First-principles data

compound; symmetry; functional; density [g/cc]; formation energy with respect to competing phases [meV atom⁻¹]; cohesive energy [eV per atom]; density of states at the Fermi energy [per eV per atom]
Sr2PbSn; Amm2; r2SCAN meta-GGA; 5.83; 5; 3.17; 0.35